crystal & symmetry & method & shear modulus [GPa] & Young's modulus [GPa] & experimental value \\
\hline
orthorhombic calcium copper oxide CaCuO$_2$ & Cmmm, no. 65 & r2SCAN+U & 40 & 109 & - \\
monoclinic magnesium rhenium nitride MgReN$_3$ & C2/c, no. 15 & r2SCAN meta-GGA & 33 & 89 & - \\
monoclinic copper zirconium titanium oxide Cu$_4$ZrTi$_2$O$_8$ & P2/m, no. 10 & r2SCAN meta-GGA & 34 & 94 & - \\
Rb7Li5Cd3Mn2Fe2Se14 & Cm & r2SCAN+rVV10 & 16 & 41 & - \\
cubic mercury fluoride HgF$_2$ & Fm$\bar{3}$m, no. 225 & r2SCAN meta-GGA & 19 & 53 & - \\
tetragonal palladium indium telluride Pd$_{14}$InTe & P4/mmm, no. 123 & r2SCAN meta-GGA & 41 & 113 & - \\
orthorhombic CuBS$_2$ & Pmc2$_1$, no. 26 & r2SCAN meta-GGA & 67 & 170 & - \\
orthorhombic BeB$_2$C$_2$ & Pnnm, no. 58 & r2SCAN meta-GGA & 244.6 & 568 & - \\
orthorhombic FeCo$_2$Al$_8$ intermetallic & Immm, no. 71 & r2SCAN meta-GGA & 81 & 202 & - \\
monoclinic scandium germanide Sc$_3$Ge & P2$_1$/m, no. 11 & r2SCAN meta-GGA & 37 & 94 & - \\
Li3BP2O8 & P-1 & r2SCAN meta-GGA & 37 & 94 & - \\
monoclinic (H$_3$O)Fe$_2$O(AsF$_6$)$_3$F$_2$ & C2/m, no. 12 & r2SCAN+U+rVV10 & 6 & 14 & - \\
orthorhombic zirconium oxide ZrO$_2$ & Pca2$_1$, no. 29 & GGA-PBEsol & 104 & 268 & ZrO2 (monoclinic, P21/c): shear modulus 96.5 GPa; ZrO2 (phase not stated): Young's modulus 190 GPa (298 K) \\
hexagonal BaCl$_2$ & - & r2SCAN+rVV10 & 17 & 45 & - \\
tetragonal tungsten molybdenum boride WMoB & P4/mbm, no. 127 & r2SCAN meta-GGA & 163.2 & 419 & - \\
monoclinic aluminum ruthenium oxide AlRuO$_4$ & P2/c, no. 13 & r2SCAN meta-GGA & 129 & 328 & - \\
rhombohedral niobium chromium carbide NbCr$_2$C$_2$ & R$\bar{3}$m, no. 166 & r2SCAN meta-GGA & 54 & 144 & - \\
triclinic PrB$_2$O$_4$Cl & P$\bar{1}$, no. 2 & r2SCAN+rVV10 & 41 & 107 & - \\
Th3Ir2Ga2 & Immm & r2SCAN meta-GGA & 40.9 & 110 & - \\
Zr4WMo3B4N4 & Pmm2 & r2SCAN meta-GGA & 192 & 473 & - \\
monoclinic barium carbide Ba$_2$C$_3$ & C2/m, no. 12 & r2SCAN meta-GGA & 14 & 37 & - \\
monoclinic Fr$_3$RbPt$_2$BiSb$_3$ & Pm, no. 6 & r2SCAN+rVV10 & 8 & 21 & - \\
monoclinic As$_2$O$_5$ & C2/c, no. 15 & r2SCAN+rVV10 & 38 & 94 & - \\
cubic lithium iron gallium oxide LiFe$_4$GaO$_8$ & F$\bar{4}$3m, no. 216 & r2SCAN+U & 77 & 200 & - \\
tetragonal calcium vanadium oxide CaV$_4$O$_9$ & P4/n, no. 85 & r2SCAN+U & 47 & 113 & - \\
KV3Si6O17 & Cm & r2SCAN+U+rVV10 & 24 & 61 & - \\
cubic iridium silicide IrSi & P2$_1$3, no. 198 & r2SCAN meta-GGA & 95 & 255 & - \\
monoclinic manganese antimonide Mn$_3$Sb$_8$ & C2/c, no. 15 & r2SCAN meta-GGA & 26 & 67 & - \\
monoclinic cobalt vanadium oxide Co$_2$VO$_5$ & C2/c, no. 15 & r2SCAN+U & 53 & 138 & - \\
tetragonal CaPb$_2$SnTe$_2$Se$_2$ & P4/mmm, no. 123 & r2SCAN+rVV10 & 28 & 70 & - \\
monoclinic ScPS$_4$ & P2$_1$/c, no. 14 & r2SCAN meta-GGA & 5 & 14 & - \\
rhombohedral hafnium tantalum tungsten silicide Hf$_2$Ta$_4$W$_6$Si & R$\bar{3}$m, no. 166 & r2SCAN meta-GGA & 92 & 244 & - \\